Simulation summary

compound, symmetry, case, method, remark, result
α-PbO2-type SnO₂, Pbcn, "(110) surface plane, film thickness 7.3 Å", HSE06, -, nearest-neighbor distance averaged over all atoms 1.989 Å; film thickness t from the outermost nuclear positions 6.066 Å; minimum atomic pair distance r_min 1.939 Å
intermetallic Ta₆Co₇, R3̄m, -, PBEsol, -, lowest zone-centre optic mode frequency (negative when imaginary) 53.74 cm-1
intermetallic BaPdSn, P2₁3, "(001) surface plane, film thickness 10.6 Å", AM05, doubtful: it includes the strain energy of another functional's geometry, γ_surf 0.78 J/m²
Hf₂S₃Te, -, "Sb_{Te} in a sheet, substituted fraction x = 1/6", GAM, -, theoretical max. energy gap near EF 0.324 eV; theoretical energy of the lowest unoccupied state relative to the highest occupied state 0.000 eV
hafnium zirconium niobium sulfide Hf₂Zr₂NbS₁₀, P3m1, "neutral Vac_{S} (site 8 of 10), 45-atom supercell", HISS, -, density of states within about 0.4 eV of the Fermi energy 0.286 states/eV per atom
yttrium palladium silicide YPd₂Si₂, -, "(100) slab, ~8 Å thick, outermost Pd replaced by Ni", PBEsol, -, workfunction 4.18 eV
intermetallic VIr₃, P6₃/mmc, "(0001) surface plane, film thickness 8.6 Å", PBEsol, -, workfunction 5.51 eV
rubidium iridium telluride RbIrTe₂, R3̄m, -, HSE06, -, CBM effective mass 0.24 mₑ
TaCs₂Br₄I₂, I4/mmm, -, MACE-MPA-0 (machine-learned potential), -, ΔEf -1.39 eV/atom
intermetallic RuRh₅Al₆, Immm, -, r2SCAN, -, cell parameter a 4.207 Å; cell length b 5.959 Å; unit-cell parameter c 12.61 Å; mass density 8.168 g cm⁻³; nearest-neighbor distance averaged over all atoms 2.565 Å; minimum atomic pair distance r_min 2.555 Å
strontium lanthanum gallium oxide SrLaGaO₄, I4mm, "(100) surface plane, film thickness 9.6 Å", r2SCAN+D3(BJ)-ATM, -, ionization potential (IP) 4.66 eV
CuBiS2, Fdd2, "(010) surface, 9.7 Å film", PBEsol, "doubtful: the cells may differ in a second way, such as a distortion that only some of them made, so their differences needn't come from the stated change", ionization potential (IP) 4.66 eV